DFT results

orthorhombic FeRu (space group Cmmm)
functional: LDA
total magnetic moment per atom: 1.52 Bohr magnetons per atom

tetragonal Co<sub>6</sub>WTa (space group P4/mmm), constrained to the TaWRu<sub>6</sub> lattice
functional: GGA-PBEsol
total magnetic moment per atom: 0.34 Bohr magnetons per atom

orthorhombic CoBaOSe (space group Cmcm)
functional: LDA
total magnetic moment per atom: 0.71 Bohr magnetons per atom

rhombohedral TiAgS<sub>2</sub> (space group R3m), constrained to the AgZrS<sub>2</sub> lattice
functional: GGA-PBEsol
total magnetic moment per atom: 0.05 Bohr magnetons per atom